Computed values

compound	symmetry	case	functional	remark	formation enthalpy [eV]
Be2 Cd2 S7 Zn3	No. 8	neutral Zn_Be defect (site 1 of 2), 42-atom simulation cell, with respect to the elemental phases	HSE	doubtful: it includes the strain energy of another functional's geometry	0.26
Ti2InN	R3m	neutral In vacancy, 28-atom cell, from the pure elements	LDA	doubtful: it includes the strain energy of another functional's geometry	2.18
KNaHgTe2	I-4m2	neutral Hg-on-Te antisite, 25-atom cell, from the pure elements	GGA-PBEsol	-	1.08
Bi1 Ge2 Te3 Y6	No. 12	neutral V_Y defect (next to 3 Ge and 3 Te), 36-atom simulation cell, with respect to the elemental phases	GGA-PBEsol	doubtful: it relaxed to a cell whose proportions differ from the given one's by over 8%	4.28
Mo1 S10 Ta2 W2	-	neutral V_Ta defect (site 1 of 2) in a sheet, 30-atom simulation cell, with respect to the elemental phases	PET-OMat-S (machine-learned potential)	-	6.11
Sc2AgGa	Fm-3m	neutral Ag-on-Sc antisite, 32-atom cell, from the pure elements	TM	doubtful: it includes the strain energy of another functional's geometry	1.01
LiFePb2O6	R3	neutral Pb-on-Fe antisite, 40-atom cell, from the pure elements	r²SCAN	-	2.20
SnGe	Cm	neutral Ge vacancy (next to 2 Ge and 2 Sn), 36-atom cell, Sn-rich	LDA	doubtful: it includes the strain energy of another functional's geometry	1.60